Task: estimate the RPBE result for MnFeCoNi2 (space group Pc, #7) (2 + 2 superlattice).
Answer: mean density of states in a window of roughly ±0.4 eV centred on EF 1.198 states/eV per atom, spin polarization near the Fermi level -32.08 % and maximum atom-resolved spin moment 3.092 μB

Q: What does PBE give for NbMoSSe3 (space group Pmm2, #25)?
A: The mean density of states in a window of roughly ±0.4 eV centred on EF is 0.456 states/eV per atom.

Task: estimate the PBEsol result for Fe2SbSe (space group P-6m2, #187).
Answer: mean density of states in a window of roughly ±0.4 eV centred on EF 0.997 states/eV per atom, spin polarization near the Fermi level -32.03 % and maximum atom-resolved spin moment 1.250 μB

Task: estimate the r2SCAN+rVV10 result for HfZrCN (space group Pm) (2 + 2 superlattice) (remark: doubtful: the k-mesh, or the interpolation on it, may be too coarse).
Answer: mean density of states in a window of roughly ±0.4 eV centred on EF 0.251 states/eV per atom

Q: What does PBEsol give for PdPtSi2 (space group P2_1/m, #11) (1 + 1 superlattice) (remark: doubtful: the average over energy may be far from the value at the Fermi level itself, and can even change the other way)?
A: The mean density of states in a window of roughly ±0.4 eV centred on EF is 0.247 states/eV per atom.

Q: What does BLYP give for SrCoO2 (space group P4/mmm, #123)?
A: The mean density of states in a window of roughly ±0.4 eV centred on EF is 0.704 states/eV per atom, the spin polarization near the Fermi level is -76.63 % and the maximum atom-resolved spin moment is 1.803 μB.

Q: What does rSCAN give for MnP-type PdGe (space group Pnma)?
A: The mean density of states in a window of roughly ±0.4 eV centred on EF is 0.261 states/eV per atom.

Q: What does LDA give for AlVSe2S2 (space group Pm, #6) (1 + 1 superlattice)?
A: The mean density of states in a window of roughly ±0.4 eV centred on EF is 0.485 states/eV per atom and the maximum atom-resolved spin moment is 0.000 μB.

Q: What does PBE give for Zr2TaTiSi4 (space group Pm, #6) (1 + 1 superlattice)?
A: The mean density of states in a window of roughly ±0.4 eV centred on EF is 0.402 states/eV per atom.

Task: estimate the PBEsol result for ordered Hf2.5Ti2.5Nb (space group Pm, #6) (1 + 1 superlattice).
Answer: mean density of states in a window of roughly ±0.4 eV centred on EF 1.385 states/eV per atom

Q: What does PBEsol give for ordered W0.75Mo0.25 (space group P2/m, #10)?
A: The mean density of states in a window of roughly ±0.4 eV centred on EF is 0.515 states/eV per atom.

Q: What does r2SCAN give for ThZn2 (space group P6/mmm, #191)?
A: The mean density of states in a window of roughly ±0.4 eV centred on EF is 0.893 states/eV per atom.

Task: estimate the LDA result for NbWSe2Te2 (space group P3m1, #156) (remark: doubtful).
Answer: mean density of states in a window of roughly ±0.4 eV centred on EF 0.446 states/eV per atom

Q: What does PBE give for ordered YAuSn0.5Ge0.5 (space group P3m1, #156) (2 + 2 superlattice) (remark: doubtful)?
A: The mean density of states in a window of roughly ±0.4 eV centred on EF is 0.192 states/eV per atom.

Q: What does LDA give for SnPbZrRuO6 (space group R3m, #160) (2 + 2 superlattice)?
A: The mean density of states in a window of roughly ±0.4 eV centred on EF is 0.374 states/eV per atom, the spin polarization near the Fermi level is -45.19 % and the maximum atom-resolved spin moment is 1.324 μB.

Task: estimate the LDA result for InGaPBi (space group P3m1).
Answer: mean density of states in a window of roughly ±0.4 eV centred on EF 0.280 states/eV per atom

Task: estimate the PBEsol result for TiCrN2 (space group P4/nmm) (2 + 2 superlattice) (remark: not the ground state).
Answer: mean density of states in a window of roughly ±0.4 eV centred on EF 0.513 states/eV per atom, spin polarization near the Fermi level 17.76 % and maximum atom-resolved spin moment 1.933 μB

Q: What does LDA give for MnCuCdIn (space group P4mm, #99)?
A: The mean density of states in a window of roughly ±0.4 eV centred on EF is 0.533 states/eV per atom, the spin polarization near the Fermi level is -30.81 % and the maximum atom-resolved spin moment is 3.046 μB.

Q: What does PBE give for Mn3Cu3Sn2 (space group P-3m1, #164) (2 + 2 superlattice)?
A: The mean density of states in a window of roughly ±0.4 eV centred on EF is 0.696 states/eV per atom, the spin polarization near the Fermi level is -20.26 % and the maximum atom-resolved spin moment is 2.817 μB.

Q: What does PBEsol give for NiPtPd2Si4 (space group P-1, #2) (2 + 2 superlattice)?
A: The mean density of states in a window of roughly ±0.4 eV centred on EF is 0.281 states/eV per atom.

Q: What does PBE+D2 give for Co2AgPd (space group P-6m2, #187) (1 + 1 superlattice)?
A: The mean density of states in a window of roughly ±0.4 eV centred on EF is 1.084 states/eV per atom, the spin polarization near the Fermi level is -72.94 % and the maximum atom-resolved spin moment is 1.862 μB.

Q: What does LDA give for HfTiCN (space group Pm) (2 + 2 superlattice)?
A: The mean density of states in a window of roughly ±0.4 eV centred on EF is 0.325 states/eV per atom.

Task: estimate the PBEsol result for ordered Cd0.5Hg0.5O (space group P4/nmm, #129) (4 + 4 superlattice) (remark: doubtful).
Answer: mean density of states in a window of roughly ±0.4 eV centred on EF 0.120 states/eV per atom

Task: estimate the LDA result for Be2Fe2CoNiSi2 (space group P-4m2, #115) (1 + 1 superlattice).
Answer: mean density of states in a window of roughly ±0.4 eV centred on EF 0.363 states/eV per atom